First-principles data

crystal  case  method  remark  0 K thermochemical threshold energy [eV]
the gas-phase ion-pair formation e⁻ + PGMEA → CH3OCH2CH(CH3)OCO⁺ (as loosely held pieces) + CH3⁻ + e⁻  parent molecule: 1-methoxy-2-propyl acetate  r²SCAN-D4//ωB97X-D3(BJ)  not checked against measurements  9.78
gas-phase dissociative electron attachment e⁻ + Si(nPr) → Si + nPr⁻  -  CCSD(T)//ωB97X-D3(BJ)  not checked against measurements  2.83
the gas-phase dissociative electron attachment e⁻ + Ni(OMe)2 → Ni(OMe)⁻ + OCH3  -  B2GP-PLYP-D3(BJ)//ωB97X-D3(BJ)  not checked against measurements; a ground state's spin is unsure  2.63
gas-phase ion-pair formation e⁻ + AsH2(NEt2) → AsH(NEt2)⁺ + H⁻ + e⁻  -  PBE0-D3(BJ)//ωB97X-D3(BJ)  not checked against measurements  8.72